r²SCAN run on trinickel nitride (#65) finished: crystal density = 8.04 g/cm³, decomposition energy ΔEd (compound minus competing phases) = 95 meV atom⁻¹, cohesive energy (E_coh) = 4.60 eV atom⁻¹, density of states at the Fermi energy = 0.80 per eV per atom [experimental value: Ni3N (P6322): density = 7.91 g/cm³ (X-ray)]
r²SCAN+rVV10 run on As8 Gd1 In23 Se24 (#8) finished: average volume per atom = 29.3 Å3/atom
r²SCAN run on C1 F1 Nb1 (#123) finished: bulk modulus K = 213 GPa
RPBE run on L12 ScAl3 (Pm-3m), (111) surface finished: RPBE molecular adsorption energy of N2 = -0.27 eV
r²SCAN run on Ti8CrB18 (P6/mmm) finished: ΔHf = -1.02 eV atom⁻¹
r²SCAN run on NaTa2N3 (P63/mmc) finished: crystal density = 10.38 g/cm³, decomposition energy ΔEd (compound minus competing phases) = 166 meV atom⁻¹, cohesive energy (E_coh) = 6.26 eV atom⁻¹, density of states at the Fermi energy = 0.41 per eV per atom
RPBE run on Cu2 Ni1 Sn4(10-1) (#12), slab: large finished: RPBE-calculated hydrogen adsorption energy ΔE_H* = 0.19 eV, ΔE_ads(CO) at the RPBE level = -0.59 eV, relative adsorption energy Ead(H) − Ead(CO) at the RPBE level = 0.78 eV
HSE06 run on Be2 N2 Sr1 (#140) finished: ΔHf = -1.10 eV atom⁻¹